formula, space group, case, theory, remark, result
trigonal InAl3N3P, P3m1, "S(P), substituted fraction x = 1/4", DFT-HSE06, -, density of states N(E) averaged over approximately EF ± 0.4 eV 0.052 states/eV per atom
orthorhombic In3AlGaP5, C2221, -, DFT-r2SCAN, -, "orientationally averaged effective hole mass (harmonic average) 0.242 m₀; E_mix (ref. In3Ga2P5 and In3Al2P5, both I-4m2) 1.062 meV per atom"
Sr2Au6AgZn, C2/m, -, TASK, -, density of states N(E) averaged over approximately EF ± 0.4 eV 0.317 states/eV per atom
C, P6/mmm, "neutral H interstitial, 72-atom cell, from the pure elements", rev-vdW-DF2, -, E_form 2.80 eV
rhombohedral Th2S2SeH2, R-3m, "isolated sheet, 2 layers thick", rVV10, -, VBM depth below vacuum 7.23 eV
orthorhombic SrScCuTe3, Cmcm, -, DFT-PBEsol, without LO-TO splitting, highest phonon wavenumber at q = 0 (without LO–TO splitting) 221 cm^-1
tetragonal Sc2ZrAl5(100) surface, I4/mmm, 6.1 Å thin film, DFT-HSE06, -, density of states N(E) averaged over approximately EF ± 0.2 eV 0.445 states/eV per atom
PtAg3, Pm-3m, "Lu substituting for Pt, 1 in 8", DFT-r2SCAN, -, reflectivity at 589 nm 65.73 %; refractive index at 589 nm 1.789; extinction coefficient κ (λ = 589 nm) 3.620; refractive index at 193 nm 1.149; extinction coefficient κ (λ = 193 nm) 1.374
Ba6Ni5O15, R32, "Au substituting for Ni (site 2 of 3), 1 in 5", DFT-HSE06, doubtful, theoretical largest energy gap near the Fermi level 1.655 eV
tetragonal FePd2Au, P4/mmm, -, DFT-HSE06, -, maximum atom-resolved spin moment 3.566 μ_B
triclinic Cu4Hg2Si2Te7S, P1, -, DFT-r2SCAN, -, atomic volume 27.0 Å³ per atom
tetragonal ZrRuAu2, P4/mmm, "neutral Au(Zr), 32 atoms/cell", MVS, doubtful, density of states N(E) averaged over approximately EF ± 0.4 eV 0.398 states/eV per atom
Ni5Cu, P4/mmm, "(110) surface, 3.5 Å film", DFT-r2SCAN, -, γ_surf 2.39 J/m2
tetragonal AgPbSeF(101) surface, P4/nmm, 11.2 Å thin film, DFT-HSE06, -, VBM depth below vacuum 5.54 eV
tetragonal NaAlI4 (sodium tetraiodoaluminate), I-4, "Ga(Al), substituted fraction x = 1/8", DFT-PBEsol, -, substitution energy E_sub 0.71 eV
triclinic Ag2PdSnF8(110) surface, P-1, 11.2 Å thin film, DFT-HSE06, -, theoretical VBM–CBM gap 2.90 eV
tetragonal CaFeCoC2(100) surface, I-4m2, 8.5 Å thin film, DFT-r2SCAN, -, density of states N(E) averaged over approximately EF ± 0.2 eV 0.420 states/eV per atom
tetragonal ScFeGe, I4/mmm, -, DFT-r2SCAN, -, theoretical VBM–CBM gap 0.00 eV
hexagonal HfRh6Ge3P, P-6m2, "As(Ge), substituted fraction x = 1/9", optB88-vdW, -, density of states N(E) averaged over approximately EF ± 0.4 eV 0.479 states/eV per atom
monoclinic BaPt2Sb2, C2/m, "neutral V(Sb) (4-fold site), 40-atom cell, chemical potentials of the pure elements", DFT-HSE06, doubtful: it includes the strain energy of another functional's geometry, E_form 1.32 eV
tetragonal Ti4MnCu, P4/mmm, "neutral V(Ti) (13-fold site), 24 atoms/cell", DFT-r2SCAN, -, mean radial shift ⟨Δr⟩ of the defect's first neighbours (negative if inward) -0.061 Å; largest atomic shift in the host crystal 0.314 Å
orthorhombic TiAl2(100) surface, Pmmn, 7.7 Å thin film, r2SCAN+rVV10, -, density of states N(E) averaged over approximately EF ± 0.2 eV 0.801 states/eV per atom
orthorhombic GdSeO3Cl(010) surface, Pnma, 3.5 Å thin film, PBEsol+SOC, -, maximum atom-resolved spin moment 6.727 μ_B; maximum absolute m_orb over all atomic sites 0.020 μ_B
tetragonal CsCu4Se3, P4/mmm, "neutral V(Cs), 32-atom cell, chemical potentials of the pure elements", DFT (LDA), doubtful: it includes the strain energy of another functional's geometry, E_form 2.44 eV